A H_S center in 2H-tungsten disulfide was studied in r2SCAN+rVV10 with HSE06 band edges (remark: such peaks were too low in GaN; this method missed its lab check on levels), where its free-to-bound emission peak (radiative hole capture, initial q = -1) equals 0.87 eV.

Within r2SCAN with HSE06 band edges, a Mn_Si center in sinoite (disilicon dinitride oxide) (remark: such peaks were too low in GaN; this method missed its lab check on levels) is found to have a PL band maximum ħω_max for radiative capture of a CBM electron in charge state 0 of 3.02 eV.

Within r2SCAN with HSE06 band edges, a Bᵢ center in fluorite calcium fluoride (remark: a lower state may be missing; such peaks were too low in GaN) is found to have a free-to-bound emission peak (radiative hole capture, initial q = +1) of 2.27 eV.

Within r2SCAN with HSE06 band edges + a polaron self-interaction correction, Ga on Si's site in α-Si3N4 (P31c) (on the 6c site with 4 N neighbours at a mean 1.73 Å) (remark: such peaks were too low in GaN; this method missed its lab check on levels) is found to have a PL band maximum ħω_max for radiative capture of a CBM electron in charge state 0 of 4.25 eV.

A Cl_C center in boron carbide (Cm, #8) (Wyckoff 2a site, 4-fold coordinated by B, mean neighbour distance 1.56 Å) was studied in r2SCAN with HSE06 band edges (remark: such peaks were too low in GaN), where its free-to-bound emission peak (radiative hole capture, initial q = 0) equals 1.94 eV.

A Cr_Ba center in tetragonal barium titanate (P4mm, #99) was studied in r2SCAN with HSE06 band edges (remark: the perfect host is probably unstable at 0 K; such peaks were too low in GaN; this method missed its lab check on levels), where its PL band maximum ħω_max for radiative capture of a CBM electron in charge state +2 equals 0.93 eV.

Ga on Y's site in YAG (Y3Al5O12) (Ia-3d) was studied in r2SCAN with HSE06 band edges + a polaron self-interaction correction (remark: such peaks were too low in GaN), where its PL band maximum ħω_max for radiative capture of a CBM electron in charge state +1 equals 3.51 eV.

Within r2SCAN with HSE06 band edges, a Co_C center in 4H-silicon carbide (P6₃mc, #186) (Wyckoff 2a site, 4-fold coordinated by Si, mean neighbour distance 1.89 Å) (remark: a charge may not be stable; such peaks were too low in GaN; this method missed its lab check on levels) is found to have a free-to-bound emission peak (radiative hole capture, initial q = 0) of 1.75 eV.